When Fe₇Ni₅ [#65] is calculated with r2SCAN, the ratio of the second-greatest to the greatest of the three principal plasma energies is 0.98, the share of sunlight that a flat surface absorbs is 33 %, the transmittance of daylight through a film 10 nm thick is 20 %, the plasmonic quality −ε1/ε2 at 633 nm is 0.24, the reflectance at 633 nm is 61 % and the contrast of the reflectance between polarisations at 633 nm is 2 points.